DFT results

- Na2H8AsPO10 in Pm, at 6 GPa: LAK (remark: doubtful: the cell isn't fully relaxed) CBM effective mass 0.60 m0
- ordered InP₀.₈As₀.₂ in I4̄m2, ε_biax = -1.5% in the (001) plane: PBE+D4 CBM effective mass 0.03 m0
- diboron trioxide in R3̄c, ε_biax = +3% in the (0001) plane: rev-vdW-DF2 CBM effective mass 0.62 m0
- Zn5S2Se2Te in I-4m2: SCAN CBM effective mass 0.14 m0
- GaInTe₄Zn in C2, (001) plane strained biaxially by +3%, remaining dimensions unchanged: DFT (r2SCAN) CBM effective mass 0.13 m0
- ordered CdS₀.₅Se₀.₅ in P3m1: DFT (PBEsol) CBM effective mass 0.08 m0
- W2SSe3 in P3m1: vdW-DF-C09 CBM effective mass 0.49 m0
- KInP2S7 in C2, -2.25% biaxial strain in the (001) plane: DFT (PBEsol) CBM effective mass 1.16 m0
- AlGaIn₂N₄ in P3m1: DFT (PBE) CBM effective mass 0.09 m0
- CaO₆Sn₂Sr in P4/mmm: DFT (PBE) CBM effective mass 0.20 m0
- PbHgZn6S8 in P3m1, on the lattice of CdHgZn6S8: PBE+D3(BJ) CBM effective mass 0.98 m0
- AlN₇Y₆ in C2/m: DFT (PBE) (remark: doubtful) CBM effective mass 0.22 m0
- HfSnO4 in Pmn21, at 2 GPa: DFT (PBE) CBM effective mass 0.36 m0
- WMoS2Se2 in P3m1, +2% uniaxial strain along [11-20], other dimensions held: PBE+D3(BJ) (remark: doubtful) CBM effective mass 0.56 m0
- Ga₃S₂Se in C2/m, ε_biax = +1.6% in the (010) plane: PBE+D3(BJ) CBM effective mass 0.17 m0
- TiSiO4 in F-43m: DFT (LDA) CBM effective mass 3.66 m0
- Cd₃STe₂ in Cm, (001) plane strained biaxially by +2.4%, remaining dimensions unchanged: DFT (r2SCAN) CBM effective mass 0.09 m0
- HfO₆Pb₂Ti in I4mm: SCAN (remark: doubtful) CBM effective mass 0.94 m0
- AlGa₃N₆Sc₂ in P3m1: DFT (PBEsol) CBM effective mass 0.42 m0
- Al₃AsSb₂ in I4̄m2: DFT (PBE) CBM effective mass 0.10 m0
- Ge₂HfO₈Ti in C2/m, ε_biax = -2% in the (010) plane: GLLB-SC CBM effective mass 0.57 m0
- ZnCdSn2O6 in R3: PW91+U CBM effective mass 0.18 m0
- gamma-Ca2SiO4 in Pnma, +2% biaxial strain in the (100) plane: DFT (PBEsol) CBM effective mass 0.53 m0
- AlInN₆Sc₂Y₂ in P2/m: DFT (PBEsol) CBM effective mass 0.36 m0
- O₆Pb₂SnTi in I4mm: DFT (PBEsol) CBM effective mass 0.32 m0
- SnO2 in C2221: DFT (LDA) CBM effective mass 0.46 m0 [lab value: SnO2 (P42/mnm): electron mass = 0.3 m_e (density-of-states)]
- Al₂O₆ScY in I4̄2m: DFT (PBEsol) CBM effective mass 1.03 m0
- MgHgSe2 in R3m, at 4.5 GPa: GLLB-SC CBM effective mass 0.09 m0
- Cd₃PbSe₄ in Cm: PW91 (remark: doubtful: the k-points may have missed a band edge, or a crossing of bands) CBM effective mass 0.33 m0
- ordered In₀.₂₅Al₀.₇₅As in R3m, ε_biax = -0.8% in the (0001) plane: DFT (PBE) CBM effective mass 0.07 m0
- O₅TaV in P2₁/m, under uniaxial strain of -0.5% in the [100] direction: DFT (PBEsol) (remark: doubtful) CBM effective mass 4.83 m0
- BaPb2As2O8 in P1, -2% biaxial strain in the (010) plane: DFT (PBE) CBM effective mass 0.54 m0